We ran r²SCAN+rVV10 on Ga2TeS2 (I41md, No. 109) and found that its min ω_opt(Γ) is 55 1/cm, its maximum phonon frequency ω_max at Γ (with NAC) is 392 1/cm and its mean wavenumber of the polar vibrational modes is 132 1/cm. We ran isotropic Eliashberg theory in r²SCAN on PrZn2P2 (P-3m1, No. 164) and found that its Tc (iso. Eliashberg, r2SCAN, incl. any SOC correction) is 0.9 K. We ran Boltzmann equation in r²SCAN+rVV10, with Se's mass set to 127.6 on ordered CdTe0.5Se0.5 (P-4m2, No. 115) (temperature: 300, mass of: Se, mass: 127.6) and found that its share of κ_lat due to interband phonon tunnelling at 300 K (r2SCAN, Boltzmann equation, mass substitution on one element) is 1.89 %, its 4-phonon to total scattering rate ratio τ_4ph⁻¹/τ_tot⁻¹ for heat-carrying modes with one element's mass rescaled (phonon BTE, r2SCAN, 300 K) is 33.6 %, its phonon MFP at 50% κL accumulation at 300 K from the r2SCAN BTE with the atomic mass of one element modified is 71.4 nm, its κL along a at 300 K (BTE, r2SCAN, one element's mass modified) is 3.74 W m⁻¹ K⁻¹, its b-axis lattice thermal conductivity at 300 K (BTE, r2SCAN) with the atomic mass of one element changed is 3.74 W m⁻¹ K⁻¹ and its κL along c at 300 K (r2SCAN BTE, mass of one atomic species changed) is 3.45 W m⁻¹ K⁻¹. When V3MoO6(0001) (R3, No. 146) is calculated with r2SCAN meta-GGA, the specific surface energy is 1.49 J/m². When YMoO3 (Pnma) is calculated with r²SCAN+U, at 300 K with vibrations, the mean atomic volume at T = 300 K including lattice vibrations from r2SCAN with a Hubbard U correction is 12.50 A^3/atom. When Nd2Rh2Pd4B(112) (P4/mmm, No. 123) is calculated with r2SCAN meta-GGA, the work function Φ is 4.08 eV. When Cu3In2GaSe6 (C2) is calculated with r2SCAN meta-GGA, the r2SCAN-BTE phonon thermal conductivity at 300 K, maximised over all directions is 5.83 W m⁻¹ K⁻¹. We ran r²SCAN+rVV10 on B2AsP (I-42d, No. 122) and found that its net spin moment is 0.00 μB/atom. We ran HSE06 hybrid DFT on GdTb(PO4)2 (I-4m2) (remark: 4f moments left out; the magnetic order is undecided) and found that its net spin moment is 0.58 μB/atom. We ran r²SCAN+rVV10 on BaYCuS3 (Cmcm, No. 63) and found that its E_form is -2.02 eV atom⁻¹. We ran r²SCAN+rVV10 on HfSe5 (Cmcm, No. 63) and found that its cell volume per atom is 26.0 A^3/atom. When Ba2PrV3O11 (P21/c) is calculated with Meep, on r²SCAN+U with the gap of HSE06, the wire-grid polarizer extinction ratio at 365 nm is 0.0 dB and the pass-axis transmittance of the wire grid at 365 nm is 96 %. When SnV4O12 (P-1, No. 2) is calculated with HSE06 hybrid DFT, the calculated Eg^dir is 3.63 eV. We ran Ziman's formula (on r²SCAN's electron-phonon coupling, with PBEsol's spin-orbit correction) on TaNb2C2 (R-3m, No. 166) and found that its relative increase in electron-phonon resistivity with temperature at 300 K in r²SCAN (spin-orbit correction included, if any) is 0.438 % per K. When ZrCuSn2(001) (P4/nmm, No. 129) is calculated with r2SCAN meta-GGA, the specific surface energy is 1.13 J/m². When Ca4CrN4 (Pnma, No. 62) is calculated with HSE06 hybrid DFT, the calculated energy gap is 2.41 eV.